Simulation summary

According to r2SCAN, Pd2Zn13 (C2/m) has a DOS(EF) of 0.21 per eV per atom.
At the r2SCAN level, Ca2MgGaN (P4/mmm) shows a DOS(EF) of 0.56 per eV per atom.
At the r2SCAN level, ScPd2Au (Pmmn) shows a DOS(EF) of 0.39 per eV per atom.
At the r2SCAN level, Rh5MoSc2B2 (P4/mbm, No. 127) shows a DOS(EF) of 0.62 per eV per atom.